| formula | symmetry | system | functional | remark | result |
|---|---|---|---|---|---|
| CoPdNi₂ | #187 | - | HSE06 hybrid DFT | - | DOS within ~0.2 eV of E_F 0.410 states/eV per atom; spin polarization near E_F -41.37 %; maximum atom-resolved spin moment 2.194 μ_B |
| Sc₄Zr | #12 | titanium incorporated on the scandium sublattice, 1 out of 24 | HSE06 hybrid DFT | - | DOS within ~0.4 eV of E_F 1.082 states/eV per atom |
| LaCu₃P₂ | #12 | - | SOGGA | - | DOS within ~0.4 eV of E_F 0.253 states/eV per atom |
| NaLi₂Ca₆N₃Te₃ | #12 | - | DFT (PBEsol) | doubtful: the gap is so narrow that the bands may be inverted | harmonic mean of the directional hole effective masses 0.335 m₀ |